DFT results

Within r2SCAN, Mn at the Σ19 (331)[1-10] symmetric tilt grain boundary in fcc Cu (most stable site, one solute atom per 1.11 nm²) is found to have a shortest Mn-Cu distance from the solute of 2.56 Å, a Mn solute charge from Bader analysis of 0.73 e, a Hirshfeld-partitioned magnetic moment of solute Mn of 3.98 μB and a Voronoi volume VV of solute Mn of 12.6 Å3.

Within r2SCAN, Mn at the coincidence interface of Cu(111) with Ta-terminated WC-type TaN(0001) (most stable site, one solute atom per 0.66 nm², matched at 4:3 surface cells, rotated by 30°, TaN strained by -0.6% and -0.6%) (remark: an idealized interface, with no sites tried inside the TaN) is found to have a shortest Mn-Cu distance from the solute of 2.52 Å, a Mn solute charge from Bader analysis of 0.69 e, a Hirshfeld-partitioned magnetic moment of solute Mn of 3.85 μB and a Voronoi volume VV of solute Mn of 11.9 Å3.